Calculated properties

Compound; Case; Method; Remark; Result
an As vacancy with added O near the interface of Al2O3 on As-terminated GaAs(001); 0.7 Å into the GaAs from interface 1, the upper As-terminated (001) face of GaAs against Al2O3; HSE06; "one site in one model; includes a wider rearrangement of the stack; the defect moves or rebonds away from this site; not checked against measurements"; "energy of reaction for passivation, with the atomic chemical potential fixed by O2 molecules and EF at the centre of the GaAs band gap (negative if energy is released) -4.88 eV; passivation reaction energy (negative if exothermic) from H2O, releasing H2 (Fermi level at mid-gap of GaAs) -2.26 eV"
a Si dangling bond (backed by three C) with added O near the interface of SiO2 on the polar faces of 4H-SiC (model 3); 0.7 Å into the 4H-SiC from interface 1, the Si face, (0001), of 4H-SiC against SiO2; HSE06; "one site in one model; the site was built around H, so may be tight; a lower structure may be missing; not checked against measurements"; "passivation reaction energy referenced to O2 molecules, with the Fermi level at midgap of 4H-SiC (negative = exothermic) -2.75 eV; passivation reaction energy (negative if exothermic) from H2O, releasing H2 (Fermi level at mid-gap of 4H-SiC) -0.13 eV"